Computed values

When perovskite-phase BaTiO₃ with Y occupying 2 of the Ba sites and Al occupying 2 of the Ti sites in 8 formula units (one quasi-random cell, stress-free, space group Cm) is calculated with HSE06 on r2SCAN+rVV10 geometries (remark: not checked against measurements), the theoretical energy band gap is 3.7 eV.
When magnesium and silicon co-doped AlN, hexagonal BN-like polymorph with planarity enforced, 16.7% and 16.7% of cation sites respectively (clamped to the wurtzite phase's (0001) plane at -3% biaxial strain, one quasi-random Al32Mg8Si8N48 cell) is calculated with r2SCAN+rVV10 (remark: the same calculation in HSE06 missed its lab check), the theoretical energy band gap (counting any defect levels) is 3.3 eV.
We ran HSE06 on r2SCAN+rVV10 geometries on a bilayer of GaSe-type GaInS2 (S-Ga-In-S from the bottom) on HfSe2 in AbC BaaB stacking (sites lettered from the bottom, anions in capitals, strained to a common lattice) (remark: not checked against measurements) and found that its theoretical energy band gap is 1.2 eV.
We ran HSE06 on r2SCAN+rVV10 geometries on Y- and F-doped o-Hf₀.₅Zr₀.₅O₂ (Pca2₁), Y on 3.12% of cation sites and F on 1.56% of anion sites (stress-free, one quasi-random Zr16Hf15YO63F cell, uniform polarization reversal with the polar and spacer layers swapping roles) (remark: another path to the same state is lower) and found that its theoretical energy band gap (at the transition state) is 6.3 eV.
We ran r2SCAN+rVV10 on polar orthorhombic (Pca21) ZrO2 with Al on 12.5% of the cation sites and compensating vacancies on 3.12% of the O sites, with the dopants filling adjacent cation planes in turn, normal to the polar phase's b axis (stress-free, Zr28Al4O62 cell) (remark: not checked against measurements; the polar phase is strongly distorted) and found that its theoretical energy band gap (counting any defect levels) is 4.1 eV.
When monoclinic (P21/c) ZrO₂ with N on 1.56% of the anion sites and H on 1.56% of the anion sites (stress-free, Zr32O62NH cell) is calculated with HSE06 on r2SCAN+rVV10 geometries (remark: not checked against measurements), the theoretical energy band gap (counting any defect levels) is 4.9 eV.
We ran DFT (LDA) on a CuInP2S6-type monolayer of AgBiP2S6 (relaxed from a polar start, dipole pointing up) (remark: not checked against measurements) and found that its theoretical energy band gap is 2.0 eV.
We ran DFT-HSE06 on HfO₂ with the monoclinic P21/c structure and dual cation substitution by Ba (6.25%) and Nb (12.5%) (stress-free, one quasi-random Hf26Nb4Ba2O64 cell) (remark: not checked against measurements) and found that its theoretical energy band gap (counting any defect levels) is 4.4 eV.
When polar orthorhombic (Pca21) HfO₂ with Al on 6.25% of the cation sites and Ta on 6.25% of the cation sites ((001) film at 0% biaxial strain, one quasi-random Hf28Al2Ta2O64 cell, uniform polarization reversal with oxygen crossing the cation planes, through Pbcm) is calculated with HSE06 on r2SCAN+rVV10 geometries, the theoretical energy band gap (at the transition state) is 5.3 eV.
When polar orthorhombic (Pca21) HfO2 with Sr on 3.12% of the cation sites and W on 3.12% of the cation sites (stress-free, one quasi-random Hf30SrWO64 cell) is calculated with DFT-HSE06 (remark: not checked against measurements), the theoretical energy band gap (counting any defect levels) is 4.0 eV.
When calcium-doped wurtzite ZnO (25% of cation sites) ((0001) film at -3% biaxial strain, one quasi-random Zn36Ca12O48 cell, uniform polarization reversal through the layered hexagonal structure) is calculated with HSE06 on r2SCAN+rVV10 geometries, the theoretical energy band gap (at the transition state) is 2.9 eV.
We ran r2SCAN+rVV10 on Gd-doped, O-deficient tetragonal HfO₂ (P42/nmc) with Gd on 12.5% of cation sites and compensating vacancies on 3.12% of O sites (clamped to the polar phase's (001) plane at -2% biaxial strain, in its own lowest orientation, one quasi-random Hf28Gd4O62 cell) (remark: not checked against measurements; the tetragonal cell is distorted, and is tetragonal only on average; 4f levels left out) and found that its theoretical energy band gap (counting any defect levels) is 4.8 eV.
We ran HSE06 on r2SCAN+rVV10 geometries on polar orthorhombic (Pca21) ZrO₂ with Ba on 6.25% of the cation sites and W on 6.25% of the cation sites (stress-free, one quasi-random Zr28Ba2W2O64 cell, uniform polarization reversal with the polar and spacer layers swapping roles) and found that its theoretical energy band gap (at the transition state) is 4.0 eV.
When Al₂SeTe₂ monolayer, α-In₂Se₃ structure, selenium-aluminum-tellurium-aluminum-tellurium from the bottom (relaxed from a polar start, fourfold metal below and sixfold above) is calculated with DFT-r2SCAN (remark: not checked against measurements; another form is lower than the polar one), the theoretical energy band gap is 0.5 eV.
When lithium and aluminum co-doped ZnO, hexagonal BN-like polymorph with planarity enforced, 16.7% and 16.7% of cation sites respectively (stress-free, one quasi-random Zn32Li8Al8O48 cell) is calculated with DFT (LDA) (remark: the same calculation in HSE06 missed its lab check), the theoretical energy band gap (counting any defect levels) is 1.1 eV.
We ran DD-PBE0 on r2SCAN+rVV10 geometries on Zr-doped Sr₅Ti₄O₁₃ (Ruddlesden-Popper phase, 2 Ti replaced per 2 formula units) (lowest arrangement found, stress-free, space group Cc) (remark: not checked against measurements) and found that its theoretical energy band gap is 3.6 eV.